Calculated properties

formula  case  theory  remark  ⁷³Ge quadrupolar coupling constant [MHz]  Voronoi atomic spin population ρ [electrons]
tetragonal germanium oxide  As–H defect pair (As$_{\mathrm{Ge}}$–H$_{\mathrm{i}}$), charge +1, spin 1/2, about C1 symmetry, nucleus: Ge with 6 O at 1.85 to 1.91 Å, 3.41 Å from the atom with the most spin  DD-PBE0 on HSE06 geometries  this charge is never the stable one  17.2  0.006